Sr₂IrAgN in P4/mmm, #123 was studied in r²SCAN, where its magnitude of the Ir quadrupole coupling constant equals 1058 MHz and its position of the highest-frequency peak in the iridium NQR spectrum equals 529 MHz.
Cs2Ba2(CO3)3 in I213 was studied in r²SCAN, where its rms atomic displacement of cesium per Cartesian direction at 298 K equals 0.148 angstrom, its rms atomic displacement of barium per Cartesian direction at 298 K equals 0.111 angstrom, its rms atomic displacement of carbon per Cartesian direction at 298 K equals 0.114 angstrom and its rms atomic displacement of oxygen per Cartesian direction at 298 K equals 0.154 angstrom.
MgTi2CoIr2Ga2 in P-4m2 was studied in r²SCAN+SOC, where its anisotropy constant K equals -0.26 MJ/m³ and its magnetocrystalline anisotropy energy equals -0.18 meV per magnetic atom.
Cs2MgPuBr6 in Fm-3m was studied in r²SCAN+rVV10 shifted to the HSE06 gap, where its n(0) equals 1.89, its optical dielectric constant equals 3.57, its index of refraction at 589 nm equals 2.08, its photon energy hν at the 1 per micron onset of direct absorption equals 1.38 eV, its calculated absorption threshold measured from the band-gap energy equals 0.06 eV and its photon energy hν at the 10 per micron onset of direct absorption equals 2.28 eV.
Ba2NpMoO6 in I4/m was studied in r²SCAN+U shifted to the HSE06 gap, where its absorption coefficient at 589 nm from direct transitions equals 18 per μm.
Within r²SCAN, the Mössbauer signal from 197Au nuclei in La₅Pt₄AuAl₁₅ in I4mm, #107 is found to have a Mössbauer quadrupole splitting of gold of 0.12 mm/s, a gold electric field gradient (Vzz) of 1.09 ×10²¹ V/m² and an electric field gradient asymmetry η at the gold nucleus of 0.00.
Within r²SCAN+rVV10 with HSE06 band edges, the PbS(110)/RbErO₂(101̄4) heterojunction (remark: 4f levels left out; this method missed its lab check) is found to have a conduction band step from the substrate to the film of -2.86 eV.
Na₃VOS₃ in Cmc2₁, #36 (absolute temperature 300 K) was studied in r²SCAN, where its heat-capacity-weighted mean anharmonic linewidth relative to frequency (%) equals 4.7.
V_Bi in antiperovskite Sr₃BiN was studied in DD-RSH-CAM (remark: further charges may be stable), where its (+/2+) defect level above the top of the valence band equals 0.19 eV, its (+/2+) defect level below the bottom of the conduction band equals 0.77 eV, its (0/+) defect level above the top of the valence band equals 0.96 eV and its donor ionization energy (0/+) equals 0.00 eV.
Within r²SCAN, the Mössbauer signal from 197Au nuclei in ZrCuAuAl in P6̄m2, #187 is found to have a Mössbauer quadrupole splitting of gold of 0.17 mm/s, a gold electric field gradient (Vzz) of 1.57 ×10²¹ V/m² and an electric field gradient asymmetry η at the gold nucleus of 0.00.
Within r²SCAN with HSE06 band edges, Cl_O in monoclinic fergusonite LuNbO₄ (Wyckoff site 8f, x = 0.17, y = 0.29, z = 0.66, optimal growth conditions for forming this defect) (remark: further charges may be stable) is found to have a formation energy with the Fermi level at midgap of 1.18 eV.
Within r²SCAN, ZrPt₂Cu in Pmmn, #59 is found to have a platinum electric field gradient (Vzz) of -10.2 ×10²¹ V/m² and an electric field gradient asymmetry η at the platinum nucleus of 0.35.
The Mössbauer signal from 121Sb nuclei in Y₄GaSb in C2/c, #15 was studied in r²SCAN, where its Sb IS vs. InSb equals 1.49 mm/s, its Sb quadrupole coupling constant equals -4.04 mm/s, its antimony electric field gradient (Vzz) equals 9.21 ×10²¹ V/m² and its electric field gradient asymmetry η at the antimony nucleus equals 0.56.
Within r²SCAN, Ti4MoCo3 in P4/mmm is found to have a modulus of rigidity of 73.0 GPa, a Young's modulus (Y) of 191 GPa and an A^U of 0.05.
Within r²SCAN+SOC, W₂Co in I4/mcm, #140 is found to have a magnetocrystalline anisotropy energy of 0.40 meV per magnetic atom.
Within r²SCAN, the Mössbauer signal from 197Au nuclei in Mg₄Pd₂AgAu in R3̄m, #166 is found to have a Mössbauer quadrupole splitting of gold of -0.02 mm/s.